Simulation summary

compound; symmetry; system; functional; strain energy [meV/atom]; mean in-plane stress σ_∥ (positive = tensile) [GPa]
SiO2; P6422; +4.5% biaxial strain in the (0001) plane, other dimensions held; non-SCC DFTB (tight binding); 48.15; 12.36